Q: What does r2SCAN+rVV10, under hydrostatic pressure give for ordered ZnSe0.5S0.5 (P3m1)?
A: The bulk modulus under hydrostatic pressure is 73 GPa.

Task: estimate the r2SCAN, under hydrostatic pressure result for LiSb3O8 (P21/c).
Answer: bulk modulus under hydrostatic pressure 151 GPa